Computed values

gaseous Mo((CH3)3CNH)I3
functional: PBE0-D3(BJ)//ωB97X-D3(BJ)
remark: the singlet is spin-contaminated, so the true gap may be twice this
energy of the singlet relative to the triplet: 31.3 kJ/mol